## In4SbAs3 (P3m1)
PBE0 results
theoretical E_gap: 0.6 eV

## AlSc2As3 (P-6m2)
PBE+SOC results
theoretical E_gap: 0.0 eV

## purple plague (Al2Au) (Fm-3m), [111] axis strained uniaxially by +0.5%
DFT (PBEsol) results
theoretical E_gap: 0.0 eV
expt.: unstrained Al2Au (Fm-3m): band gap 0 eV (a metal, no gap)

## simple cubic Sb
PBE+D4 results
theoretical E_gap: 0.0 eV
expt.: Sb (amorphous): band gap 0.1 eV

## GaIn3Te4 (I422)
SCAN results
theoretical E_gap: 0.3 eV

## ZnCa2F6 (Immm)
DFT (PBEsol) results
theoretical E_gap: 5.2 eV

## wurtzite GaN (P63mc)
hybrid DFT (HSE06) results
theoretical E_gap: 3.0 eV
expt.: band gap 3.4 eV (bulk)

## Sb2Te3, sheet
DFT (r2SCAN) results
theoretical E_gap: 0.9 eV

## SnSi2O6 (C222)
hybrid DFT (HSE06) results
theoretical E_gap: 5.1 eV

## GaAlN2 (R3m), -0.75% uniaxial strain along [11-20]
DFT (PBEsol) results
theoretical E_gap: 2.6 eV

## CdI2-type FeBr2 (P-3m1), +1% uniaxial strain along [11-20]
DFT (r2SCAN) results
theoretical E_gap: 0.0 eV

## SnSi7 (Pmm2), at a pressure of 2 GPa
hybrid DFT (HSE06) results
remark: doubtful: the step to a band edge, which was taken from another method's bands, may not hold here
theoretical E_gap: 0.8 eV